Q: What does DFT-r2SCAN give for Ba on Hf's site next to a vacancy of O in monoclinic HfO2 (P21/c) (charge -2, on the O site with 3 Hf at 2.04 to 2.14 Å, atom: Hf with 6 O at 2.10 to 2.32 Å, 2.0 Å from the defect) (remark: the vacancy's electrons may be shared out unevenly)?
A: The QTAIM atomic charge of Hf in the ground state is 2.02 e and the shift in the QTAIM atomic charge of Hf from its value in the defect-free crystal is -0.63 e.